Computed values

DFT (r2SCAN) predicts that the MnP-type NiSi (101) twin boundary with Si in place of Ni (1.98 solute atoms per nm²) (remark: a lower structure may exist) has a shortest Si–Ni interatomic distance of 2.29 Å, a smallest distance between two Si atoms of 2.40 Å, a Bader-analysis charge state of the silicon solute (negative = electrons gained) of 0.14 e and a normal expansion relative to the clean grain boundary of 0.06 Å.
DFT (r2SCAN) gives a symmetric Σ5 [001] tilt grain boundary on the (310) plane of CsCl-type NiAl containing Si in place of Al (1.29 solute atoms per nm²) a shortest Si–Ni interatomic distance of 2.31 Å, a shortest Si–Al interatomic distance of 2.50 Å and a normal expansion relative to the clean grain boundary of -0.03 Å.